[HSE06 on r²SCAN geometries] a-InGaZnO4 at a low density of 4.75 g/cm³, Ga atom (neighbours O at 1.83, 1.85 and 1.92 Å; H at 1.61 Å; nearest metal In at 2.90 Å; 1.61 Å from the defect) at interstitial H (charge -1; as H on metal; nearest metals Ga at 1.6 Å, In at 2.2 Å, Zn at 3.5 Å, Zn at 3.8 Å and In at 4.0 Å) (remark: such values missed their lab check; a learned potential made the glass; usually not the lowest form at this charge): NQCC C_Q for Ga-71 = 14.2 MHz, quadrupolar asymmetry parameter ηQ = 0.74
[HSE06 on r²SCAN geometries] amorphous Ga2O3, Ga atom (bonded to 4 O; to 5 O without the defect; 2.61 Å from the defect) at an O vacancy (charge +2; the missing O was bonded to 3 Ga; nearest metals Ga at 2.6 Å, Ga at 2.8 Å, Ga at 2.8 Å, Ga at 3.0 Å and Ga at 3.2 Å) (remark: such values missed their lab check; a learned potential made the glass): NQCC C_Q for Ga-71 = 12.5 MHz
[HSE06 on r²SCAN geometries] amorphous mixed oxide of indium, gallium and zinc in the atomic proportions 1:3:2, Ga atom (bonded to 4 O; 3.67 Å from the defect) at interstitial H (charge -1; as a hydroxyl; nearest metals Ga at 2.4 Å, Zn at 2.6 Å, In at 3.0 Å, Ga at 3.1 Å and Zn at 3.3 Å) (remark: such values missed their lab check; a learned potential made the glass; metals trap two of the electrons, and in HSE06 such forms are almost never as stable as charge +1; includes a lasting rearrangement of the glass): NQCC C_Q for Ga-71 = -16.0 MHz
[LAK on r²SCAN geometries] amorphous mixed oxide of indium, gallium and zinc in the atomic proportions 1:3:6, Ga atom (bonded to 4 O at 1.80 to 1.89 Å) (the lower in coupling of 2 such), quenched structure 2, no defects (remark: such values missed their lab check; a learned potential made the glass): NQCC C_Q for Ga-71 = -9.8 MHz